DFT results

crystal & symmetry & system & functional & remark & result \\
\hline
wurtzite GaN & P63mc & B on Ga's site next to Mg on Ga's site, charge -1, C1 symmetry, local vibrational mode: the 6th highest of 8, in a phonon gap & r²SCAN & - & angle of the motion from the c axis (for the defect's B) 71 degrees \\
loss of one Cl atom from adsorbed SiCl2N(CH3)2 to the surface, forming SiClN(CH3)2* and Cl*, on Si-terminated Mo3Si(110) & - & - & harmonic transition-state theory on RPBE//rev-vdW-DF2 & - & log10 of the forward rate constant in s⁻¹ (200 °C) 8.8; log10 of the forward rate constant in s⁻¹ (300 °C) 9.6; log10 of the forward rate constant in s⁻¹ (400 °C) 10.1; log10 of the backward rate constant in s⁻¹ (300 °C, per site at unit coverages) 9.3 \\
YMgGa & P-62m & r2SCAN-optimized geometry & PBEsol + Boltzmann transport with a constant relaxation time & the same calculation in r2SCAN missed its lab check on Hall coefficients for a constant mean free path; the mean Hall coefficient's sign depends on the scattering that is assumed; so anisotropic that a polycrystal's value can lie far from the mean & ordinary weak-field Hall coefficient at 295 K (negative if electron-like) (field along a) -32.8 ×10⁻¹⁰ m³/C; ordinary weak-field Hall coefficient at 295 K (negative if electron-like) (field along c) 166 ×10⁻¹⁰ m³/C; ordinary weak-field Hall coefficient at 295 K (negative if electron-like) (averaged over directions) 33.5 ×10⁻¹⁰ m³/C \\
TiTaN2 & I41/amd & substitutional Al impurity at the Ti site, chemically ordered alloy & optB86b-vdW on r2SCAN geometries & not checked against measurements & solution energy (against bulk Al and bulk Ti) 1.58 eV \\